Computed values

compound & space group & theory & result \\
\hline
Ta4CoNi & I422 & r2SCAN meta-GGA & minimum Co–Ni interatomic distance 2.45 Å; minimum Ta–Co interatomic distance 2.61 Å \\
Sc3In3TiS8 & R-3m & r2SCAN meta-GGA & minimum Ti–S interatomic distance 2.47 Å; minimum Sc–S interatomic distance 2.56 Å; minimum In–S interatomic distance 3.08 Å \\
Ca2Ga7Al & P-4m2 & r2SCAN meta-GGA & NN Ga–Ga separation 2.45 Å; minimum Ga–Al interatomic distance 2.60 Å; minimum Ca–Ga interatomic distance 3.27 Å \\
NaBa3RhO6 & R-3c & r2SCAN meta-GGA & minimum Rh–O interatomic distance 1.99 Å; minimum Na–O interatomic distance 2.41 Å; minimum Ba–O interatomic distance 2.71 Å \\
Tl3CePu2S6 & C2/m & r²SCAN+rVV10 & minimum Pu–S interatomic distance 2.80 Å; minimum Ce–S interatomic distance 2.85 Å; minimum Tl–S interatomic distance 3.21 Å \\
BaPdF5 & C2/c & r2SCAN meta-GGA & minimum Pd–F interatomic distance 1.94 Å; minimum Ba–F interatomic distance 2.69 Å \\
La3Cu2Zn2Si4 & Immm & r2SCAN meta-GGA & NN Si–Si separation 2.38 Å; minimum Zn–Si interatomic distance 2.42 Å; minimum Cu–Si interatomic distance 2.43 Å; minimum La–Cu interatomic distance 3.15 Å; minimum La–Zn interatomic distance 3.22 Å \\
Ba3SrB24 & P4/mmm & r2SCAN meta-GGA & NN B–B separation 1.70 Å; minimum Sr–B interatomic distance 3.10 Å; minimum Ba–B interatomic distance 3.13 Å \\
Ta2Pd5Pt5 & C2/m & r2SCAN meta-GGA & NN Pt–Pt separation 2.71 Å; minimum Ta–Pt interatomic distance 2.71 Å; minimum Ta–Pd interatomic distance 2.74 Å; minimum Pd–Pt interatomic distance 2.75 Å \\
Ca3As4 & Fdd2 & r²SCAN+rVV10 & NN As–As separation 2.46 Å; minimum Ca–As interatomic distance 2.99 Å \\
Tm2S2ICl & Pmm2 & r²SCAN+rVV10 & minimum Tm–Cl interatomic distance 2.62 Å; minimum Tm–S interatomic distance 2.66 Å; minimum Tm–I interatomic distance 2.97 Å \\
Ca5Si2As6 & Pbam & r2SCAN meta-GGA & minimum Si–As interatomic distance 2.32 Å; minimum Ca–As interatomic distance 2.91 Å \\
CuAu2Sn4 & C2/m & r2SCAN meta-GGA & minimum Cu–Au interatomic distance 2.61 Å; minimum Au–Sn interatomic distance 2.77 Å; minimum Cu–Sn interatomic distance 2.81 Å \\
C6H4CsNO3 & P21/c & r²SCAN+rVV10 & minimum N–H interatomic distance 1.03 Å; minimum C–H interatomic distance 1.08 Å; minimum C–O interatomic distance 1.25 Å; minimum C–N interatomic distance 1.36 Å; minimum Cs–O interatomic distance 2.90 Å \\
EuGeBr4 & C2 & r²SCAN+rVV10 & minimum Ge–Br interatomic distance 2.58 Å; minimum Eu–Br interatomic distance 2.99 Å \\
Ba2Mg2Ga & C2/c & r2SCAN meta-GGA & minimum Mg–Ga interatomic distance 2.88 Å; minimum Ba–Ga interatomic distance 3.54 Å \\
Ca3Cu2Al2 & Pbcm & r2SCAN meta-GGA & minimum Cu–Al interatomic distance 2.53 Å; minimum Ca–Cu interatomic distance 2.95 Å; minimum Ca–Al interatomic distance 3.03 Å \\
TlZnScCl6 & P-31c & r²SCAN+rVV10 & minimum Zn–Cl interatomic distance 2.46 Å; minimum Sc–Cl interatomic distance 2.49 Å; minimum Tl–Cl interatomic distance 3.15 Å \\
Pd2SnSi & P21/m & r2SCAN meta-GGA & minimum Pd–Si interatomic distance 2.42 Å; minimum Pd–Sn interatomic distance 2.70 Å \\
SrB2O4 & Pbcn & r2SCAN meta-GGA & minimum B–O interatomic distance 1.33 Å; minimum Sr–O interatomic distance 2.52 Å \\
MgIn2Ga9 & P4/mmm & r2SCAN meta-GGA & NN Ga–Ga separation 2.79 Å; minimum Mg–Ga interatomic distance 2.79 Å; minimum In–Ga interatomic distance 2.98 Å \\
Zn2Al & I4/mmm & r2SCAN meta-GGA & NN Zn–Zn separation 2.73 Å; NN Al–Al separation 2.77 Å \\
BaSrPdF6 & Aea2 & r2SCAN meta-GGA & minimum Pd–F interatomic distance 1.98 Å; minimum Sr–F interatomic distance 2.52 Å; minimum Ba–F interatomic distance 2.61 Å \\
FePdSb6 & C2/m & r2SCAN meta-GGA & minimum Fe–Sb interatomic distance 2.52 Å; minimum Pd–Sb interatomic distance 2.65 Å \\